First-principles data

Task: estimate the r²SCAN result for tetragonal AuPdZrYBa (space group I4/mmm, tetragonal).
Answer: volume 29.7 Å3/atom

Task: estimate the r²SCAN result for tetragonal ZnI2 (space group P-4m2, tetragonal).
Answer: volume 38.3 Å3/atom

Task: estimate the r2SCAN+rVV10 result for Ni2OH2 (space group P1).
Answer: volume 9.8 Å3/atom

Q: What does HSE06 give for rhombohedral ReGaLaSrO6 (space group R3, rhombohedral)?
A: The volume is 12.1 Å3/atom.